{"formula": "zinc-blende CdS", "sg": "F-43m", "case": "Al at an interstitial site (Alᵢ)", "xc": "DD-RSH-CAM", "remark": "the guest may have taken a host atom's site; this charge state isn't settled", "minimum Al–S interatomic distance in charge state +1 [Å]": 2.29}